Computed values

Calculations on NiSb3 (Im-3) with PBEsol with spin–orbit coupling yield a SC gap of 0.063 meV, a λ$_L$ of 65 nm, a coherence length of 1000 nm, a γ (with electron-phonon mass enhancement) of 8.5 mJ/(K² mol of formula units), a density of states at the Fermi level for both spins of 0.62 per eV per atom and an unscreened plasma energy ħω_pl of 3.6 eV.
With DFT (r2SCAN), we obtain for YRhAl (Pnma) a SC gap of 0.20 meV, a spread in the pairing gap Δ of 42 %, a λ$_L$ of 67 nm, a coherence length of 270 nm, a γ (with electron-phonon mass enhancement) of 6.5 mJ/(K² mol of formula units) and a density of states at the Fermi level for both spins of 0.60 per eV per atom.